DFT results

We ran vdW-DF on substitutional Ga on the Sn site in tetragonal Cd3SnSe4 (space group I-42m, #121) (on 1 of 4 sublattice sites) (remark: doubtful: it includes the strain energy of another functional's geometry) and found that its substitution energy is -0.12 eV. We ran r²SCAN+SOC on substitutional Hf on the Ta site (15-fold site) in orthorhombic Ta3GaC (space group Cmcm, #63) (on 1 of 18 sublattice sites) (remark: doubtful: it includes the strain energy of another functional's geometry) and found that its substitution energy is -0.34 eV. We ran r²SCAN+SOC on substitutional Hf on the Ti site in tetragonal TiCoNi2Al4 (space group P4/mmm, #123) (on 1 of 4 sublattice sites) and found that its substitution energy is 0.45 eV. When substitutional Ni on the Cu site in orthorhombic LaScCu4 (space group Cmmm, #65) (on 1 of 16 sublattice sites) is calculated with PBEsol, the substitution energy is -0.24 eV. When substitutional Al on the Ta site in wolframite-type scandium tantalate (space group P2/c, #13) (on 1 of 4 sublattice sites) is calculated with HSE06, the substitution energy is 5.79 eV. When Mn substituting for Cu in ZrCuGa (space group Pnma) (1 in 8) is calculated with r²SCAN, the substitution energy is 0.17 eV. When substitutional K on the Cs site in tetragonal Cs2PdI2Cl4 (space group I4/mmm, #139) (on 1 of 8 sublattice sites) is calculated with PBEsol, the substitution energy is 0.40 eV. When substitutional vanadium on the Sn site in stannite Cu2HgSnSe4 (on 1 of 5 sublattice sites) is calculated with PET-OMat-S (machine-learned potential), the substitution energy is -0.15 eV. When substitutional Cd on the Si site (site 2 of 2) in 4H-silicon carbide (on 1 of 16 sublattice sites) is calculated with r²SCAN (remark: doubtful), the substitution energy is 5.97 eV. When substitutional Cr on the Zn site in wurtzite zinc sulphide (on 1 of 18 sublattice sites) is calculated with HSE06 (remark: doubtful: it includes the strain energy of another functional's geometry), the substitution energy is 0.97 eV. When W substituting for Nb (site 2 of 2) in NbS3-I (space group P-1) (1 in 8) is calculated with SOGGA (remark: doubtful: it includes the strain energy of another functional's geometry), the substitution energy is 2.03 eV. When substitutional Al on the Si site (next to 3 Mo, 5 Si and 2 W) in monoclinic W3MoGe2Si6 (space group C2/m, #12) (on 1 of 18 sublattice sites) is calculated with HSE06 (remark: doubtful: it includes the strain energy of another functional's geometry), the substitution energy is 0.04 eV. We ran PET-OMat-S (machine-learned potential) on La substituting for Eu in EuPtGe (space group P213) (1 in 8) and found that its substitution energy is -0.34 eV. When substitutional Sb on the As site in trigonal HfTiAsP (space group P-3m1, #164) (on 1 of 8 sublattice sites) is calculated with HSE06, the substitution energy is 1.09 eV. We ran PBEsol on substitutional Sn on the As site (site 2 of 2) in trigonal Ga6PAs5 (space group P31m, #157) (on 1 of 15 sublattice sites) (remark: doubtful) and found that its substitution energy is 1.48 eV. When substitutional Au on the Mg site (13-fold site) in hexagonal Mg6CoSn2 (space group P-62m, #189) (on 1 of 18 sublattice sites) is calculated with LDA (remark: doubtful: it includes the strain energy of another functional's geometry), the substitution energy is -0.23 eV. We ran PBEsol on substitutional Nb on the Y site in AlB2-type yttrium diboride (on 1 of 18 sublattice sites) and found that its substitution energy is -0.74 eV. When substitutional Ir on the Co site in hexagonal WCo (space group P6_3/mmc, #194) (on 1 of 18 sublattice sites) is calculated with MACE-MPA-0 (machine-learned potential), the substitution energy is -0.19 eV. When Sn substituting for Ga (next to 8 Ga, 2 Mg and 2 Zn) in MgZnGa6 (space group P4/mmm) (1 in 24) is calculated with r²SCAN+rVV10 (remark: doubtful), the substitution energy is 0.30 eV. We ran HSE06 on substitutional Cd on the Y site in orthorhombic perovskite YGaO3 (on 1 of 8 sublattice sites) (remark: doubtful: it includes the strain energy of another functional's geometry) and found that its substitution energy is 9.07 eV. We ran HSE06 on substitutional La on the Y site (next to 2 As and 4 Se) in cubic Y4AsSe3 (space group Pm-3m, #221) (on 1 of 16 sublattice sites) and found that its substitution energy is -0.13 eV. When substitutional Sb on the P site in monoclinic WPO5 (space group C2/c, #15) (on 1 of 4 sublattice sites) is calculated with OFR2 (remark: doubtful: it includes the strain energy of another functional's geometry), the substitution energy is 2.38 eV. We ran optB88-vdW on substitutional Ta on the Ti site in tetragonal TiMoCu (space group P4/nmm, #129) (on 1 of 8 sublattice sites) (remark: doubtful: it includes the strain energy of another functional's geometry) and found that its substitution energy is 0.51 eV. We ran MACE-MPA-0 (machine-learned potential) on substitutional Fe on the Pd site (12-fold site) in orthorhombic Pd7CuP2 (space group Fmmm, #69) (on 1 of 21 sublattice sites) and found that its substitution energy is 0.81 eV.